Calculated properties

When a surface O atom (bonded to Zn, and to Sn of the adsorbate; 0.5 Å above the adsorbate-free surface's top heavy atom) beside the adsorbed product of the step O-H* + SnBr4 → O-SnBr3* + HBr on (0001)-oriented wurtzite-phase ZnO, surface-hydroxylated to 5.6 bridging OH groups/nm² (surface coverage 0.92 nm⁻²) is calculated with r2SCAN+rVV10 (remark: the slab has an unscreened polarization field; the product may have lower forms), the bond length d(O-Zn) is 1.92 angstrom and the O(surface)-Sn(adsorbate) bond distance is 1.90 angstrom.